Q: What does r²SCAN+rVV10 give for a surface Ge atom (bonded to Si and Ge, and to Mo of the adsorbate; 0.5 Å below the adsorbate-free surface's top heavy atom) beside reacted MoO2Cl2 (split into ClMoO2 (on Ge and Si) and Cl (on Si)) on bare Si0.5Ge0.5(100), with buckled dimers (p(2×2)) (coverage 0.82 per nm²) (remark: one random arrangement of the alloy; other products may be lower)?
A: The bond distance R(Ge–Si) is 2.41 angstrom, the interatomic distance between bonded Ge atoms is 2.44 angstrom and the distance from surface Ge to the bonded Mo atom of the adsorbate is 2.45 angstrom.